Calculated properties

Q: What does r²SCAN+rVV10 on r²SCAN geometries give for mode I cleavage on (10-10) in Re [P63/mmc] (cut between atomic planes 1.59 Å apart) (remark: not checked against measurements; in r2SCAN the structure is unstable, or nearly so, even before it's strained)?
A: The relaxed work of separation (both faces together, in the 1×1 cell) is 7.06 J/m², the rigid work of separation (both faces together, unrelaxed) is 7.34 J/m² and the peak traction (in rigid separation, estimated at r2SCAN's peak opening) is 44.2 GPa.

Q: What does r2SCAN meta-GGA give for an O atom (bonded to 1 Ga and 2 Zn; 2.80 Å from the defect) at an O vacancy (charge 0; the missing O was bonded to 2 Ga and 1 Zn; nearest metals Ga at 1.5 Å, Ga at 1.6 Å, Zn at 3.3 Å, Ga at 3.3 Å and Ga at 3.5 Å) in amorphous Ga-Zn mixed oxide with a molar Ga-to-Zn ratio of 2:1 (remark: such values missed their lab check; a learned potential made the glass)?
A: The quadrupole coupling C_Q of ¹⁷O is 4.72 MHz and the field-gradient asymmetry η is 0.86.

Task: estimate the HSE06 on r²SCAN geometries result for an In atom (bonded to 6 O; 3.88 Å from the defect) at interstitial H (charge +1; as a hydroxyl; nearest metals In at 2.4 Å, In at 2.4 Å, In at 2.5 Å, In at 2.7 Å and In at 3.5 Å) in In2O3 (amorphous) (remark: such values missed their lab check, which had only other elements; a learned potential made the glass; the structure isn't a minimum in HSE06; the sign means little, as η is near 1).
Answer: quadrupole coupling C_Q of ¹¹⁵In 158 MHz

Q: What does r²SCAN ΔSCF give for F on O's site next to Y on Hf's site in monoclinic HfO2 [P21/c] (charge 0, on the O site with 3 Hf at 2.04 to 2.14 Å, atom: Hf with 6 O at 2.04 to 2.22 Å and 1 F at 2.11 Å, 2.1 Å from the defect) (remark: such values missed their lab check, which had only other elements; the frozen core may make Hf's shifts 10 to 20% too large)?
A: The core-level Hf 4f binding-energy shift (relative to the perfect crystal) is 0.28 eV, the initial-state part of the Hf 4f shift (relative to the perfect crystal) is 0.25 eV and the final-state (screening) part of the Hf 4f shift (relative to the perfect crystal) is 0.03 eV.